DFT results

We ran DFT (PBEsol) on tetragonal CaLa₄Y (P4/mmm, No. 123) and found that its bulk modulus is 27 GPa.
We ran MACE-MPA-0 (machine-learned potential) on monoclinic TiCuAu₈ (C2/m, No. 12) and found that its bulk modulus is 136 GPa.
When cubic Co₄GaSe₈ (F4̄3m, No. 216) is calculated with DFT (PBEsol), the bulk modulus is 70 GPa.
We ran MACE-MPA-0 (machine-learned potential) on Hf2ZrIn3 (Cmmm) and found that its bulk modulus is 107 GPa.
We ran SevenNet-l3i5+D3(BJ) (machine-learned potential) on Pb2TiSnO6 (P4/mmm) and found that its bulk modulus is 163 GPa.
When orthorhombic Ca₂MgNi₂ (Immm, No. 71) is calculated with PET-OMat-S (machine-learned potential), the bulk modulus is 50 GPa.
We ran rVV10 on monoclinic In₄Se₃S (Pm, No. 6) and found that its bulk modulus is 29 GPa.
We ran PET-OMat-S (machine-learned potential) on monoclinic FePtMn₃Ni₃ (Pm, No. 6) and found that its bulk modulus is 130 GPa.
When hexagonal Mg₃RuPd₂Sn₃ (P6̄2m, No. 189) is calculated with DFT (PBEsol), the bulk modulus is 101 GPa.
When rhombohedral MgSc₄AgZn₂ (R3̄m, No. 166) is calculated with DFT (PBEsol), the bulk modulus is 75 GPa.
We ran PET-MAD-S 1.6 (machine-learned potential) on hexagonal NbMo₂N₃ (P6₃22, No. 182) and found that its bulk modulus is 282 GPa.
We ran DFT (PBEsol) on triclinic Li₂SiGe₃As₆ (P1, No. 1) and found that its bulk modulus is 48 GPa.
When orthorhombic Al₃InN₄ (Amm2, No. 38) is calculated with PET-MAD-S 1.6 (machine-learned potential), the bulk modulus is 178 GPa.
We ran DFT (PBEsol) on orthorhombic NbMo₃ (Immm, No. 71) and found that its bulk modulus is 257 GPa.
When Ga4AlP4As (I-4m2) is calculated with PET-OMAD-S (machine-learned potential), the bulk modulus is 76 GPa.
When Cd4ZnHgSe5Te (Cm) is calculated with PET-MAD-S 1.6 (machine-learned potential), the bulk modulus is 47 GPa.
When tetragonal Ba₄Sr₈MgIn₃ (I4mm, No. 107) is calculated with PET-OMat-S (machine-learned potential), the bulk modulus is 14 GPa.
When orthorhombic Ti₆W₃CoNi₂ (Cmmm, No. 65) is calculated with PET-OMat-S (machine-learned potential), the bulk modulus is 167 GPa.
When La2Si2O7 (C2/m) is calculated with MACE-MPA-0 (machine-learned potential) (remark: doubtful: the cell is unstable against strain in DFT), the bulk modulus is 112 GPa.
We ran rVV10 on NiTa2S6 (C2/m) and found that its bulk modulus is 48 GPa.
We ran SevenNet-0 (machine-learned potential) on monoclinic LaY₂Ni₄Zn₂ (C2/m, No. 12) and found that its bulk modulus is 85 GPa.
When In4AlP2Sb3 (Cm) is calculated with SevenNet-l3i5 (machine-learned potential), the bulk modulus is 47 GPa.
We ran BEEF-vdW on Ag2RuBr6 (R-3) and found that its bulk modulus is 14 GPa.
We ran PET-MAD-S 1.6+D3(BJ) (machine-learned potential) on Cd2Zn2TeS3 (Cm) and found that its bulk modulus is 59 GPa.
We ran PET-MAD-S 1.6 (machine-learned potential) on rhombohedral LiLuS₂ (R3̄m, No. 166) and found that its bulk modulus is 54 GPa.
When Ti5NbZn6 (Immm) is calculated with MACE-MPA-0 (machine-learned potential), the bulk modulus is 125 GPa.
We ran PET-OMat-S (machine-learned potential) on Ni7Al (I4/mmm) and found that its bulk modulus is 197 GPa.
When SrScPd2Al (I-4m2) is calculated with DFT (PBEsol), the bulk modulus is 78 GPa.
We ran PET-MAD-S 1.6 (machine-learned potential) on triclinic SrAu₂SnSeS₃ (P1, No. 1) and found that its bulk modulus is 25 GPa.
When TiRu3P2 (Pmc21) is calculated with DFT (PBEsol), the bulk modulus is 256 GPa.
We ran MACE-MPA-0 (machine-learned potential) on triclinic ZnCo₃Te₄O₁₂ (P1̄, No. 2) (remark: not the ground state) and found that its bulk modulus is 94 GPa.
We ran DFT (r2SCAN) on monoclinic Na₃AgAu₂C₆ (C2/m, No. 12) and found that its bulk modulus is 48 GPa.